First-principles data

formula	system	method	remark	mass density [g/cm³]	effective IR-active phonon frequency [cm^-1]
tetragonal (P42/nmc) HfO$_2$ doped with 6.25 at.% Si (cation basis)	film constrained in plane to the (001) net of the polar phase, biaxially strained by -1%, own lowest-energy orientation, alloy modeled by one Hf$_{30}$Si$_2$O$_{64}$ SQS	r²SCAN+rVV10	the tetragonal cell is distorted, and is tetragonal only on average	10.239	250
monoclinic P21/c HfO$_2$ with 6.25% cation-site Y doping and 1.56% of O sites vacant for charge compensation	zero stress, one Hf$_{30}$Y$_2$O$_{63}$ special quasirandom structure (SQS)	r²SCAN+rVV10	-	9.808	342